First-principles data

r²SCAN predicts that Cr2FeS4 (C2/m, #12) has a volumetric mass density of 4.06 g/cm^3. In the lab, Cr2FeS4 (daubréelite, Fd-3m) shows a density of 3.81 g/cm³ (measured density, natural mineral). r²SCAN gives Sr2Pt4Zn3Si (P-4m2) a color coordinate L* of 81, a colour parameter a* of 0.00, a CIELAB b* of 5 and a C* of 5. r2SCAN+rVV10 gives Ag5Sn2Se7 (C2) a volume of 26.9 Å^3/atom. r²SCAN predicts that Al3GeY2 (Pmm2, #25) has a minimum Al–Ge interatomic distance of 2.45 angstrom, a smallest aluminum–aluminum separation d_min of 2.47 angstrom, a minimum Y–Al interatomic distance of 3.17 angstrom and a minimum Y–Ge interatomic distance of 3.17 angstrom.